CuZr [Cm], +3% biaxial strain in the (010) plane, other dimensions held by MACE-MPA-0 (machine-learned potential) → strain-induced change in total energy 20.32 meV/atom, half-trace of the in-plane stress tensor (compression negative) 5.804 GPa
rock-salt ZnO [Fm-3m, No. 225], +1% uniaxial strain parallel to [110] by GGA-PBEsol → lowest ω_opt(Γ) (< 0 if imaginary) 219.3 cm⁻¹